First-principles data

Within PET-OMat-S (machine-learned potential), a neutral Cu interstitial in MgZnCo4S8 (space group F-43m) (28-atom cell, from the pure elements) is found to have a defect formation energy of 1.3 eV. Within DFT (r2SCAN), the neutral He interstitial (He_{i}) in cubic Cr2Ru (space group No. 227) (supercell of 24 atoms, under ruthenium-rich conditions) is found to have a defect formation energy of 5.2 eV. Within DFT-PBEsol, Ag2GeS3 (space group P21/c) (remark: without LO-TO splitting) is found to have a maximum zone-center phonon frequency (no LO-TO splitting) of 418 cm⁻¹. Within vdW-DF, Pd substituting for Bi in Y2BiO2 (space group I4/mmm) (1 in 5) is found to have a density of states N(E) averaged over approximately E_F ± 0.4 eV of 0.132 states/eV per atom. A substitutional Zn impurity at the Al site (Zn_{Al}) (site 2 of 2) in rhombohedral AlInO3 (space group No. 146) (1 of 8 replaced) was studied in DFT (r2SCAN), where its substitution energy equals 6.1 eV. The (11-20) surface of TiS (space group P63/mmc) (8.0 Å film) was studied in AM05, where its work function Φ equals 3.6 eV. A (110) slab of cubic HfIrMnRh (space group No. 216) (4.4-Å-thick slab) was studied in PBEsol+DMFT, where its maximum long-time d-shell magnetic moment in the paramagnetic phase equals 3.969 μ_B and its maximum short-time (τ = 0) d-shell moment equals 4.070 μ_B. A neutral Sn vacancy (site 3 of 4) in VSn4S5Se5 (space group P3m1) (45-atom cell, from the pure elements) was studied in PET-OMat-S (machine-learned potential) (remark: doubtful: it includes the strain energy of another functional's geometry), where its defect formation energy equals 4.2 eV. A substitutional As impurity at the Si site (As_{Si}) in rhombohedral Ca2Ir3Si (space group No. 166) (1 of 4 replaced) was studied in DFT (r2SCAN), where its a equals 5.492 Å, its length of lattice vector c equals 11.94 Å, its mean dopant-site bond length (CN = 6) equals 2.617 Å and its volume change per atom equals 0.797 %. Within hybrid DFT (HSE06), the (110) surface of Mn2As2O7 (space group C2/m) (5.2 Å film) (remark: not the ground state) is found to have a net spin moment of 0.9 μB per atom. cubic CuMg2Ni (space group No. 225) was studied in MACE-MPA-0 (machine-learned potential), where its heat of formation equals -0.1 eV per atom. Within DFT (r2SCAN), a (001) slab of monoclinic LaRuSn (space group No. 12) (19.9-Å-thick slab) is found to have a work function Φ of 2.8 eV. Within hybrid DFT (HSE06), a substitutional Ti impurity at the Mn site (Ti_{Mn}) (site 2 of 2) in rhombohedral CrMn3S6 (space group No. 148) (1 of 9 replaced) is found to have a density of states N(E) averaged over approximately E_F ± 0.4 eV of 0.227 states/eV per atom, a spin polarisation in the vicinity of the Fermi level of 99.91 %, a total magnetization of the cell of 24 μ_B and a maximum spin magnetic moment on a single atom of 4.465 μ_B. Within MVS, a neutral Al-on-Ni antisite in ScNi2Al3 (space group P63/mmc) (48-atom cell) is found to have a density of states N(E) averaged over approximately E_F ± 0.4 eV of 0.380 states/eV per atom. Within DFT-PBEsol, YZr3Al8 (space group P3m1) is found to have an elastic constant C33 of 201.4 GPa, an elastic constant C44 of 84.27 GPa and a Poisson's ratio (Voigt–Reuss–Hill average) of 0.187. A substitutional Zn impurity at the Pt site (Zn_{Pt}) in orthorhombic PtY2 (space group No. 62) (1 of 8 replaced) was studied in hybrid DFT (HSE06), where its substitution energy equals 2.5 eV.